First-principles data

crystal, space group, functional, remark, theoretical electronic band gap [eV]
rhombohedral Ti2Mn3Si, No. 166, DFT-r2SCAN, -, 0.00
ZnBe(SeO4)2, P-4, DFT-r2SCAN, -, 4.38
hexagonal BaTcO3, No. 186, DFT-HSE06, -, 2.64
Sm2ZrCo2Si3, Cmcm, DFT-PBEsol, 4f levels left out, 0.00
tetragonal Li2BeGeO4, No. 82, DFT-HSE06, -, 6.56
rhombohedral TlZn2AuO4, No. 166, DFT-r2SCAN, -, 0.00
rhombohedral BeMo2CN2, No. 160, DFT-HSE06, -, 0.00
monoclinic BiSc3Te6, No. 8, r2SCAN+rVV10, -, 0.70
orthorhombic BaHfSeS2, No. 19, HSE06 with spin-orbit coupling, -, 1.62
tetragonal Co12Pt4N3, No. 139, DFT-r2SCAN, -, 0.00
monoclinic Mg2Sc2O5, No. 12, DFT-r2SCAN, -, 4.69
monoclinic Hf3V2O8, No. 13, DFT-HSE06, -, 2.68